DFT results

| Compound | Case | Functional | Remark | Calculated second in-gap impurity band from the bottom, centroid E − E_VBM [eV] | Calculated second-lowest in-gap impurity band bottom above the VBM [eV] | Calculated second-lowest in-gap impurity-band top, E − E_VBM [eV] | Band filling of the second-lowest impurity band inside the gap [%] | on-site N contribution to the second-lowest impurity band in the forbidden gap [%] | Share on N's neighbours of the second-lowest impurity band in the gap [%] |
|---|---|---|---|---|---|---|---|---|---|
| 2H-MoTe2 (P63/mmc) with N on 6.25% of the Te sites (1.6×10²¹ cm⁻³) | bulk layered crystal, periodic array of neutral dopants, at the undoped r2SCAN+rVV10 lattice, no spin-orbit coupling | TASK on r2SCAN+rVV10 geometries | not checked against measurements | 1.19 | 0.87 | 1.36 | 0.0 | 0.0 | 77 |